First-principles data

vdW-DF2 predicts that TiZr2S4Se2 (Cm) (remark: doubtful: it includes the strain energy of another functional's geometry) has an E_f of -1.5 eV atom⁻¹.
OFR2 predicts that Ni4Cu5Sn3 (P3m1) has a density of states within about 0.4 eV of the Fermi energy of 0.473 states/eV per atom.
SCAN gives Mg4CuGa (I422) (at 2 GPa) a density of states within about 0.2 eV of the Fermi energy of 0.340 states/eV per atom.
PET-OMAD-S (machine-learned potential) predicts that Pb4SSe2Te (P2/m) (at 1.5 GPa) has a volume of 28 Å^3/atom.